{"compound": "B₅N₂P₂As", "space_group": "I4̄m2, #119", "method": "GFN1-xTB (tight binding)", "average electron effective mass [m0]": 0.41}
{"compound": "Al₂BAs₃", "space_group": "P3m1, #156", "system": "+3% biaxial strain in the (0001) plane, other dimensions held", "method": "B3PW91", "theoretical smallest direct gap [eV]": 1.342}